Compound; System; Functional; Remark; Result
isolated slab of 6 cation layers cut parallel to the (100) plane of β-Ga₂O₃ (space group C2/m); indexed on a 12.2 × 3.0 × 5.8 Å cell, 2×1 cell, bare, doped with 1 Sn for Ga and 1 N for O per 35 Å² cell, dopants in the outermost cation layer; PBEsol on r²SCAN+rVV10 geometries; not checked against measurements; "solution energy (taking up rutile SnO2 and NH3 and giving off β-Ga2O3 and H2O) 1.691 eV per Sn; change in vacuum-level discontinuity on dopant incorporation (surface near the dopants minus remote surface) 0.06 eV"
freestanding (100)-oriented ZrO₂ thin film 6 cation layers thick, cut from the ferroelectric orthorhombic Pca2_1 phase; polar axis c, 1×2 cell, bare, doped with 1 Sn for Zr per 51 Å² cell, dopants in the second cation layer; r²SCAN+rVV10; not checked against measurements; "solution energy (taking up rutile SnO2 and giving off monoclinic ZrO2) 0.208 eV per Sn; change in vacuum-level discontinuity on dopant incorporation (surface near the dopants minus remote surface) 0.19 eV"